Computed values

* rhombohedral perovskite LaCuO3 (10-14) surface: r2SCAN+rVV10 surface formation energy 1.46 J m-2
* titanium niobium sulfide (TiNb3S6) (P6322): DFT-r2SCAN modulus of elasticity in shear 71 GPa, elastic modulus (E) 170 GPa